Calculated properties

According to rVV10, ordered Sn₀.₅Ge₀.₅Se (space group P4/mmm, No. 123) has a formation energy from the elements of -0.35 eV atom⁻¹.
At the SCAN+rVV10 level, InSH (space group Pm, No. 6) (+2% [001] uniaxial strain, lateral dimensions fixed) shows a harmonic average of the effective mass of holes over crystal directions of 2.573 mₑ.
According to DFT (r2SCAN), ZrWNbC3 (space group P3m1) has a formation energy from the elements of -0.56 eV atom⁻¹.
At the AM05 level, HfSiO4 (space group Cmmm) (-2.4% biaxial strain in the (010) plane) shows a calculated band gap of 1.91 eV. Measurements on unstrained HfSiO4 (amorphous) find a band gap of 6.0 eV.
According to WC, CrZn3Se4 (space group P-43m) (spins ferromagnetic) has a magnetic moment per atom of 0.50 μB per atom.
At the DFT (r2SCAN) level, RbKCu2C4 (space group P-4m2) (at 4 GPa) shows a harmonic average of the effective mass of holes over crystal directions of 3.267 mₑ.
At the LAK level, ThSi2-type yttrium disilicide (space group I4₁/amd, No. 141) shows a near-Fermi-level density of states (DOS, window half-width ≈ 0.2 eV) of 0.397 states/eV per atom.
According to DFT (r2SCAN), Pb4HgSeTe4 (space group I4/mmm) has a calculated direct gap E_g,dir of 1.079 eV.
At the MACE-MPA-0+D3(BJ) (machine-learned potential) level, chalcopyrite silver thiogallate (space group I4̄2d, No. 122) ((100) in-plane biaxial strain of -1.6%) shows a strain energy of 1.553 meV/atom and a ⟨σ_∥⟩ (tension positive) of -0.746 GPa.
At the hybrid DFT (HSE06) level, Ba₂IrN₆ (space group Fm3̄m, No. 225) (in the Ba₂IrO₆ lattice) shows a calculated band gap of 0.00 eV.
According to PBEsol+D3(BJ), ordered Cd₀.₁₂₅Zn₀.₈₇₅S₀.₈₇₅Se₀.₁₂₅ (space group P3m1, No. 156) has a calculated direct gap E_g,dir of 0.805 eV.
At the DFT (r2SCAN) level, SrGaSiH (space group P3m1, No. 156) ((101̄0) in-plane biaxial strain of +2.4%) shows a lowest q = 0 optical phonon frequency ν_opt (minus sign if imaginary) of 117.5 cm^-1.